Simulation summary

[DFT (r2SCAN)] R3m-phase InGaZnO4 doped on the Ga site at Ge/(Ge + Ga) = 11.1 at.% (1.4×10²¹ Ge atoms/cm³), Ga and Zn ordered into separate layers, periodic impurities in the neutral charge state, lattice vectors from r2SCAN before doping, SOC off (remark: not checked against measurements): calculated band gap of the undoped host = 1.749 eV
[TASK on r2SCAN geometries] As-doped Si (Fd-3m, 7.7×10²⁰ cm⁻³, 1.56 at.% substitutional As), regularly spaced neutral dopants, constrained to the pristine r2SCAN cell, no SO coupling (remark: not checked against measurements): calculated band gap of the undoped host = 1.024 eV
[TASK on r2SCAN geometries] P-doped Ge (Fd-3m, 3.4×10²⁰ cm⁻³, 0.781 at.% substitutional P), periodically doped with neutral impurities, r2SCAN cell parameters from before doping, excluding SOC, CB edge read at the L point (remark: not checked against measurements; the band edge that is followed isn't the host's outermost in this method): calculated band gap of the undoped host = 0.785 eV
[HSE06 on r2SCAN geometries] InGaZnO4 (R3m) with Sb on 11.1% of the In sites (1.4×10²¹ cm⁻³), crystal with Ga and Zn in separate layers, periodic array of neutral dopants, at the undoped r2SCAN lattice, no spin-orbit coupling (remark: not checked against measurements): calculated band gap of the undoped host = 2.995 eV, calculated gap between the doped cell's filled and empty bands (at the sampled k-points) = 1.508 eV